Computed values

| compound | symmetry | case | experiment | theory | remark | result |
|---|---|---|---|---|---|---|
| ZrNbMn4 | P-3m1 | - | - | DFT (r2SCAN) | doubtful | spin polarisation near the Fermi level 10.87 %; largest spin moment on one atom 3.352 μB; Poisson's ratio (Hill average) 0.112; longitudinal speed of sound in a polycrystal 5.446 km/s; transverse speed of sound in a polycrystal 3.599 km/s; elastic Debye temperature 469.0 K |
| ULa2O6 | P-3m1 | - | - | DFT (r2SCAN) | - | volume 14.5 Å³ per atom |
| AlNiRuMn | F-43m | $\mathrm{Fe_{Ru}}$ center, 1 out of 8 | - | rVV10 | - | density of states within about 0.4 eV of the Fermi level 0.702 states/eV per atom; spin polarisation near the Fermi level 58.61 %; net spin moment of the cell 31.89 μB; largest spin moment on one atom 3.072 μB |
| Fr$_4$ClBr$_3$ | Pm-3m | $\mathrm{Se_{Br}}$ center, 1 out of 12 | - | DFT (PBEsol) | - | computed widest gap near the Fermi level 2.828 eV; computed gap between filled and empty levels 0.000 eV |
| BiGaO3 | P21/c | (001) surface, 7.5 Å film | - | DFT (PBEsol) | - | electron affinity 2.76 eV |
| Ni3Sn-type AlLa$_3$ | P6$_3$/mmc | - | band gap = 0 eV (a metal, no gap) | hybrid DFT (HSE06) | - | computed band gap 0.00 eV |
| In$_5$P$_4$Sb | I-4m2 | - | - | DFT (PBEsol) | - | bulk modulus 60 GPa |
| Bi$_2$S$_2$Se(010) | Immm | 11.1 Å thick | - | DFT-LDA | - | ionization potential 5.41 eV |
| Zn$_2$SrBa | P4/mmm | neutral $\mathrm{H_{i}}$ center, periodic cell with 32 atoms | - | DFT (r2SCAN) | - | density of states within about 0.4 eV of the Fermi level 0.713 states/eV per atom |
| Ga$_2$LaSi$_2$ | P-3m1 | $\mathrm{Sb_{Si}}$ center, 1 out of 18 | - | DFT-LDA | - | density of states within about 0.4 eV of the Fermi level 0.376 states/eV per atom |
| Ga$_3$InP$_3$As | Amm2 | neutral $\mathrm{P_{In}}$ center, periodic cell with 32 atoms | - | revPBE0 | doubtful | computed widest gap near the Fermi level 1.006 eV |
| WNb$_3$Ta$_4$ | P4/mmm | neutral $\mathrm{V_{W}}$ center, 32-atom cell, μ$_i$ = μ$_i$(pure element) | - | DFT (r2SCAN) | - | formation energy 3.01 eV |
| Zn$_4$PdHf | P6/mmm | $\mathrm{Li_{Zn}}$ center, 1 out of 24 | - | DFT (PBEsol) | - | substitution energy 0.23 eV |
| BaPt2GeBi | P21/m | (100) surface, 4.8 Å film | - | DFT (r2SCAN) | doubtful | density of states within about 0.2 eV of the Fermi level 0.803 states/eV per atom |
| AlZnPdTi(110) | F-43m | 6.5 Å thick | - | r2SCAN+SOC | - | computed band gap 0.00 eV |
| Cr$_2$CaSrO$_8$ | I-4m2 | - | - | hybrid DFT (HSE06) | - | lattice constant a 7.424 Å; lattice constant c 6.385 Å |
| CuRbO$_2$ | P2$_1$/m | - | - | hybrid DFT (HSE06) | doubtful: two programs disagree under PBEsol | computed band gap 3.01 eV |
| La$_2$Mg$_6$Si$_3$ | P31m | neutral $\mathrm{V_{Si}}$ center, periodic cell with 66 atoms | - | AM05 | - | density of states within about 0.4 eV of the Fermi level 0.296 states/eV per atom |
| Sn$_2$SiGe$_3$ | P1 | $\mathrm{Sb_{Ge}}$ center (site 3 of 6), 1 out of 12 | - | DFT (PBEsol) | doubtful | substitution energy 0.42 eV |
| GeSnO$_4$ | I4$_1$md | - | - | WC | - | volume 11.2 Å³ per atom |
| cubic gallium arsenide | - | $\mathrm{Cl_{As}}$ center, 1 out of 27 | - | DFT-LDA | doubtful | substitution energy 0.78 eV |
| AgTi$_2$(100) | I4/mmm | 5.8 Å thick | - | DFT (r2SCAN) | - | mean distance to the nearest neighbour 2.751 Å; distance between the film's outermost nuclei 4.269 Å; shortest distance between two atoms 2.684 Å |
| CoTi$_4$Ge$_3$(101) | I4/mcm | 4.4 Å thick | - | DFT (r2SCAN) | - | density of states within about 0.2 eV of the Fermi level 0.839 states/eV per atom |
| TaHf$_2$S$_4$Se$_2$ | C2/m | ultrathin sheet, 2-layer-thick film | - | vdW-DF-cx | - | density of states within about 0.2 eV of the Fermi level 0.342 states/eV per atom |